DFT results

Compound  Symmetry  Functional  Density ρ [g/cm3]  Formation energy ΔEcp relative to the most competing phases [meV atom⁻¹]  Cohesive energy per atom [eV/atom]  expt.
chalcopyrite ZnSnAs₂  No. 122  r2SCAN+rVV10  5.55  -96  3.05  density = 5.53 g/cm³ (298 K, pycnometry)